{"compound": "OH⁻-induced Si–O bond scission in Si(CH3)(OH)2–OSi(OH)3 (low-k OSG cluster model) in aqueous solution", "system": "associative pathway, 3 additional explicit waters, etchant concentration 1 mol/L", "method": "LC-ωPBE-D3(BJ)/SMD//B3LYP-D4", "remark": "this method missed its lab check; the change with temperature is unreliable", "lg(k/s⁻¹) per bond from Eyring theory at 80 °C and c(etchant) = 1 mol/L": 4.1}
{"compound": "W", "space_group": "Im-3m", "system": "under [111] uniaxial tensile stress", "method": "RPBE", "true stress σ at a tensile strain of 15% [GPa]": 30.6, "true stress σ at a tensile strain of 17.5% [GPa]": 33.6, "true stress σ at a tensile strain of 20% [GPa]": 35.9, "true stress σ at a tensile strain of 22.5% [GPa]": 37.5, "true stress σ at a tensile strain of 25% [GPa]": 38.2, "true stress σ at a tensile strain of 27.5% [GPa]": 37.1}